First-principles data

r2SCAN+rVV10 predicts that beta-BiCsS2 has a theoretical E_g^dir of 2.12 eV. Measurements on it find a band gap of 1.43 eV (β, CsSbS2 type).
a thermal average over PBEsol's bands (fitted to HSE06's) predicts that cubic ordered Mg0.75Zn0.25O (Pm-3m, no. 221) (carriers: electrons) has a HSE06 conductivity effective mass of electrons of 0.311 m0.
r²SCAN predicts that Ra2MoO5 (Pna21) has a theoretical band gap E_g of 3.15 eV.
r²SCAN gives tetragonal Ir5TiScP2 (P4/mmm, no. 123) a mass per unit volume of 14.09 g/cm^3, an energy relative to competing phases of -25 meV atom⁻¹, a cohesive energy per atom of 6.64 eV/atom and a DOS at E_F of 0.27 per eV per atom.